Calculated properties

Within r2SCAN meta-GGA, the 193Ir Mössbauer spectrum of Zr2IrSi in P2_1/m is found to have an Ir Mössbauer shift δ (w.r.t. Ir metal) of 2.07 mm/s.